DFT results

orthorhombic Cu2BaTe2(210) (space group Pnma) | r2SCAN meta-GGA | ionization potential 4.16 eV
tetragonal SnCdTl2Te4(100) (space group I-42m) | r2SCAN+rVV10 | ionization potential 5.49 eV
monoclinic In2Ni3O8(31-1) (space group C2/m) | r2SCAN meta-GGA | ionization potential 6.06 eV
BaScCl5 (space group C2/c), (131) surface | r2SCAN meta-GGA | ionization potential 7.61 eV
Ra3Sn2S7 (space group P21/c), (100) surface | r2SCAN+rVV10 | ionization potential 5.48 eV
orthorhombic Nb2SrO4(001) (space group Pbcm) | r2SCAN meta-GGA | ionization potential 2.44 eV
high-temperature clinoenstatite (MgSiO3), (110) face | r2SCAN meta-GGA | ionization potential 7.28 eV
monoclinic BaTlNaO3(10-1) (space group C2/c) | r2SCAN meta-GGA | ionization potential 4.83 eV
orthorhombic WIn2O6(010) (space group P2_12_12_1) | r2SCAN meta-GGA | ionization potential 6.65 eV
orthorhombic USrO3(100) (space group Pnma) | r2SCAN meta-GGA | ionization potential 3.06 eV
monoclinic V3Sr2O9(010) (space group Cc) | r2SCAN+U+rVV10 | ionization potential 5.64 eV
tetragonal ordered Mg0.5Cd0.25Zn0.25O(102) (space group I-42m) | r2SCAN meta-GGA | ionization potential 5.69 eV
trigonal GaBiTeO6(0001) (space group P312) | r2SCAN+rVV10 | ionization potential 5.53 eV
SbSiTe3 (space group R-3), (0001) surface | r2SCAN+rVV10 | ionization potential 4.95 eV
matlockite-type BaIF(001) (space group P4/nmm) | r2SCAN+rVV10 | ionization potential 6.98 eV
tetragonal Al2Ba2KF11(101) (space group I4/mmm) | r2SCAN meta-GGA | ionization potential 7.80 eV
Li2ZnSiTe4 (space group I-42m), (101) surface | r2SCAN meta-GGA | ionization potential 4.94 eV
NaNi(SO4)F (space group C2/c), (100) surface | r2SCAN+U | ionization potential 7.48 eV
orthorhombic RhYO3(121) (space group Pnma) | r2SCAN+rVV10 | ionization potential 5.14 eV
rhombohedral NaZr2P3O12(01-12) (space group R-3c) | r2SCAN meta-GGA | ionization potential 7.18 eV
palmierite-type Nb2Ba3O8(10-11) | r2SCAN meta-GGA | ionization potential 4.73 eV
USb2O6 (space group C2/m), (001) surface | r2SCAN+rVV10 | ionization potential 6.03 eV
laihunite (Fe3Si2O8), (100) face | r2SCAN meta-GGA | ionization potential 6.31 eV
triclinic CuEr2Ge4O12(010) (space group P-1) | r2SCAN meta-GGA (remark: 4f levels left out) | ionization potential 7.68 eV
tetradymite-type Bi2Te2Se(0001) (space group R-3m) | r2SCAN+rVV10 | ionization potential 5.43 eV
triclinic CuAg7La8O16(210) (space group P-1) | r2SCAN meta-GGA | ionization potential 4.24 eV
cubic TaScPb2O6(210) (space group Fm-3m) | r2SCAN meta-GGA | ionization potential 5.23 eV
orthorhombic Sn2SrO3(010) (space group Pnma) | r2SCAN meta-GGA | ionization potential 3.57 eV
trigonal Nb2Mn2Zn2O9(10-10) (space group P-3c1) | r2SCAN meta-GGA | ionization potential 4.84 eV
orthorhombic ordered SnTe0.75S0.25(010) (space group Pmn2_1) | r2SCAN meta-GGA | ionization potential 4.44 eV
Ga4SnO7 (space group Pmn21), (210) surface | r2SCAN meta-GGA | ionization potential 6.39 eV
rhombohedral ordered Ba0.5Sr0.5O(10-14) (space group R-3m) | r2SCAN meta-GGA | ionization potential 3.50 eV